Calculated properties

At the rev-vdW-DF2 level, Ti(cyclo[CCHCHCHCH])(N(CH3)2)3 adsorbed on Si-terminated C54-TiSi2(111) (remark: the surface itself rearranges) shows a minimum bond length from adsorbed-species titanium to surface silicon of 3.12 angstrom, a minimum bond length from adsorbed-species nitrogen to surface silicon of 1.97 angstrom, a minimum bond length from adsorbed-species carbon to surface silicon of 1.96 angstrom, a minimum bond length from adsorbed-species carbon to surface titanium of 2.42 angstrom, a largest Ti-N bond length inside the adsorbate of 2.18 angstrom and a largest C-N bond length inside the adsorbate of 1.48 angstrom.
At the rev-vdW-DF2 level, TiCpCl3 adsorbed on Si-terminated TiSi(210) (axes b < c < a) shows a minimum bond length from adsorbed-species titanium to surface silicon of 2.45 angstrom, a minimum bond length from adsorbed-species chlorine to surface titanium of 2.36 angstrom, a largest Ti-C bond length inside the adsorbate of 2.44 angstrom, a d_max(C-C) within the adsorbate of 1.42 angstrom and a largest Ti-Cl bond length inside the adsorbate of 2.62 angstrom.